Computed values

Crystal, Symmetry, System, Method, Remark, Result
Be2Si2AsP3, "C2, no. 5", Fe_Si defect, "r2SCAN, against HSE06's band edges", -, "defect's donor level, below the conduction-band bottom 1.41 eV; defect's acceptor level, above the valence-band top 0.66 eV; defect's deepest level, from the nearer band edge 0.66 eV"
Rb4BaI6, "R-3c, no. 167", -, "TDDFT on the F centre (PBE0, in an embedded cluster)", -, mean energy of the F centre's absorption band by TDDFT 1.84 eV; photon energy of the lowest part of the F centre's band by TDDFT 1.60 eV; splitting of the F centre's band by TDDFT 0.69 eV
Tb3NS3, "Pnma, no. 62", -, G0W0@r2SCAN, 4f levels left out, calculated band gap by G0W0 2.58 eV
InTi7O16, "Immm, no. 71", -, r2SCANh, -, formation energy -3.1 eV/atom
VZnAl2, P4/mmm, no spin, DFT-r2SCAN, -, formation energy -0.2 eV/atom
α-diniobium carbide, "Pnma, no. 62", (211) facet, r2SCAN+rVV10, -, work function 4.4 eV
Nb2NiSe4, "P-3m1, no. 164", -, r2SCAN+rVV10, -, exfoliation energy 26.0 meV/Å²
SnSiO3, "P2/c, no. 13", Fe_Sn defect, the study of a defect in HSE06 (in r2SCAN's lattice), -, "defect's donor level by HSE06, below the conduction-band bottom 2.86 eV; defect's acceptor level by HSE06, above the valence-band top 2.53 eV; defect's deepest level by HSE06, from the nearer band edge 0.93 eV"